Formula & Symmetry & System & Method & Electron potential-energy step across the fault, towards the cation face [eV] \\
\hline
carborundum & P6_3mc & SSSF (2,4) on (0001), polytype 6H (Ramsdell), Zhdanov stacking sequence running towards the Si face & LDA on r2SCAN geometries & 0.000 \\